| Formula | Symmetry | System | Theory | Remark | Result | observed |
|---|---|---|---|---|---|---|
| Al4GaAs3Sb2 | R3m, no. 160 | - | MACE-MPA-0 (machine-learned potential) | - | bulk modulus 61 GPa | - |
| Li2TaNbO6 | R3, no. 146 | H_i^0, 40-atom simulation cell, with respect to the elemental phases | PET-OMat-S (machine-learned potential) | - | E_f 0.13 eV | - |
| Ge2Si7C3 | Cm, no. 8 | V_Si^0 (site 7 of 7), simulation box of 36 atoms | LDA | - | calculated energy separation between the highest filled and lowest empty states 0.000 eV | - |
| Pt2GeSi | Pmn2_1, no. 31 | - | SevenNet-0 (machine-learned potential) | - | min. optical phonon freq. at Γ (imag. as negative) 11.81 cm^-1 | - |
| Sb4Se3Te3 | Pm | sheet, 2 layers | PBE+D3(BJ) | - | energy of cleavage 0.55 J/m^2 | - |
| hexagonal nickel(II) sulfide(11-20) | - | 6.8 Å thick film | r2SCAN | - | avg. NN distance rNN 2.210 Å; height difference between the highest and lowest nuclei in the film 6.548 Å; minimum atomic pair distance r_min 2.210 Å | - |
| NaBiSSe(11-20) | R3m, no. 160 | 4.1 Å thick film | PBEsol | - | conduction band minimum below the vacuum level 2.75 eV | - |
| Th2GaH4 | I4/mcm, no. 140 | Si_Ga, substitution level 1/6 | r2SCAN | - | lattice parameter along the a axis 7.537 Å; cell length c 6.524 Å; mean distance between the dopant and its 18 nearest neighbours 3.157 Å; change in cell volume per atom -0.474 % | - |
| WMo3S8 | Pm, no. 6 | sheet, 2-layer slab | PBE | doubtful | conduction band minimum below the vacuum level 3.99 eV | - |
| orthorhombic antimony selenide | - | - | rev-vdW-DF2 | - | E_f -0.27 eV atom⁻¹ | formation enthalpy = -30.5 kcal/mol (298 K, high-temperature calorimetry) |
| rocksalt titanium nitride | Fm-3m, no. 225 | - | PBEsol | - | average DOS within approximately ±0.4 eV of the Fermi level 0.405 states/eV per atom | - |
| HgZn3S4 | Pm | neutral Zn vacancy (site 3 of 3), under +2% of biaxial strain in the (010) plane ({11-20} on the underlying hexagonal axes), 32-atom cell, from the pure elements | LDA | doubtful: it includes the strain energy of another functional's geometry | E_f 3.87 eV | - |
| CdPbSTe(11-20) | R3m, no. 160 | 8.4 Å thick film | TPSS | - | calculated band gap 1.34 eV | - |
| GaAlPSb(11-20) | P3m1, no. 156 | 8.2 Å thick film | HSE06 | - | conduction band minimum below the vacuum level 3.59 eV | - |
| TiNbMo2(0 1 0) | Imm2, no. 44 | 8.9 Å thick film | r2SCAN | - | work function Φ 4.47 eV | - |
| CoNi2Al3 | P-3m1, no. 164 | V_Ni^0, 36-atom simulation cell, with respect to the elemental phases | r2SCAN | doubtful: it includes the strain energy of another functional's geometry | E_f 1.01 eV | - |